DFT results

At the ωB97M-V//ωB97X-D3(BJ) level, gaseous Si(SH)3 (name: tris(sulfanyl)silicon) shows a Si 3p share of the extra electron's orbital in the relaxed anion of 39 %, a S 3p share of the extra electron's orbital in the relaxed anion of 30 %, a Si 3s share of the extra electron's orbital in the relaxed anion of 23 %, a H 1s share of the extra electron's orbital in the relaxed anion of 5 % and a root-mean-square radius of the extra electron's orbital in the relaxed anion of 2.1 Å.